Computed values

Ba<sub>2</sub>CuF<sub>6</sub> (#64), at 300 K by r2SCAN meta-GGA -> lattice thermal conductivity κ<sub>L</sub> in the a direction 0.74 W/m·K, κ<sub>lat</sub> (b axis) 1.1 W/m·K, lattice part of the thermal conductivity along c 1.0 W/m·K
AgZn2WO6 (P1), at 300 K by r2SCAN meta-GGA -> lattice heat conductivity 2.9 W/m·K, lattice thermal conductivity without isotope scattering 2.9 W/m·K, κ<sub>lat</sub> (grain size 100 nm) 2.3 W/m·K, thermal diffusivity due to phonons 1.1 mm²/s, volumetric heat capacity at constant volume 2.67 MJ/(m³ K), anharmonic linewidth/frequency (heat-capacity-weighted, %) 3.8
chromium(III) tetraphosphate (#14), at 600 K by r²SCAN+U -> lattice heat conductivity 1.9 W/m·K, lattice thermal conductivity without isotope scattering 1.9 W/m·K, κ<sub>lat</sub> (grain size 100 nm) 1.7 W/m·K, thermal diffusivity due to phonons 0.64 mm²/s, volumetric heat capacity at constant volume 2.93 MJ/(m³ K), anharmonic linewidth/frequency (heat-capacity-weighted, %) 3.9
MgCoF6 (R-3), at 300 K by r²SCAN+U -> lattice heat conductivity 8.7 W/m·K, lattice thermal conductivity without isotope scattering 8.7 W/m·K, κ<sub>lat</sub> (grain size 100 nm) 6.4 W/m·K, thermal diffusivity due to phonons 3.0 mm²/s, volumetric heat capacity at constant volume 2.91 MJ/(m³ K), anharmonic linewidth/frequency (heat-capacity-weighted, %) 2.1